Computed values

CsAgSnCl$_{6}$ (P312, #149) by PET-MAD-S 1.6 (machine-learned potential) -> volume per atom 34.6 Å3/atom
Hf$_{4}$PbGe (I422, #97) by LDA -> volume per atom 20.1 Å3/atom
Sn4Si3Ge3 (Cm) by PBEsol -> volume per atom 26.1 Å3/atom
ZrPbO$_{4}$ (I-4m2, #119) by r2SCAN -> volume per atom 15.3 Å3/atom
Fe$_{2}$RuCo$_{3}$Ga$_{6}$ (C2/m, #12) by r2SCAN (remark: doubtful) -> volume per atom 12.4 Å3/atom
SrCu$_{2}$Al$_{3}$ (P6/mmm, #191) by r2SCAN -> volume per atom 17.9 Å3/atom
Mg2Cd5Te7 (R3m) by HSE06 -> volume per atom 34.9 Å3/atom
Ag$_{3}$TiAl$_{4}$ (P4/mmm, #123) by MACE-MPA-0 (machine-learned potential) -> volume per atom 16.4 Å3/atom
Nb$_{2}$V$_{3}$Zn (Amm2, #38) by r2SCAN -> volume per atom 15.1 Å3/atom
ZrAgGa (P-6m2, #187) by LDA -> volume per atom 17.4 Å3/atom
HfAuAl (P-6m2, #187) by PBEsol -> volume per atom 17.7 Å3/atom
Ti$_{2}$Nb$_{2}$Ru (R-3m, #166) by HISS -> volume per atom 16.3 Å3/atom
Ta$_{3}$Nb$_{3}$CN$_{2}$ (P3m1, #156) by r2SCAN+SOC -> volume per atom 13.6 Å3/atom
SrLaCu$_{2}$Sb$_{2}$ (P-3m1, #164) by LDA -> volume per atom 23.9 Å3/atom
CaCd$_{5}$ (P6/mmm, #191) by PET-OMAD-S (machine-learned potential) -> volume per atom 23.2 Å3/atom
Mn2N (P63/mmc), at 2 GPa by r2SCAN -> volume per atom 8.5 Å3/atom
Ni$_{2}$Al (Cmc2$_{1}$, #36), external pressure of 2.5 GPa by PBEsol -> volume per atom 11.4 Å3/atom
Rh$_{3}$Pd$_{3}$Zn$_{3}$InGa$_{2}$ (Cmm2, #35), external pressure of 8 GPa by MACE-MPA-0 (machine-learned potential) -> volume per atom 14.1 Å3/atom
CaMgTl$_{2}$Br$_{3}$Cl$_{3}$ (P1, #1) by r2SCAN (remark: doubtful: the cells may differ in a second way, such as a distortion that only some of them made, so their differences needn't come from the stated change) -> volume per atom 29.0 Å3/atom
Pd2Cu3 (C2/m) by LDA -> volume per atom 12.4 Å3/atom
BiAsOS$_{2}$ (Ima2, #46) by vdW-DF3-opt1 -> volume per atom 19.2 Å3/atom
MgBeZn2Te4 (R3m), -1.6% biaxial strain in the (10-10) plane by HSE06 -> volume per atom 27.9 Å3/atom
VAl (Cmmm, #65) by r2SCAN-L -> volume per atom 14.0 Å3/atom
La7Zn (Fm-3m) by r2SCAN -> volume per atom 33.0 Å3/atom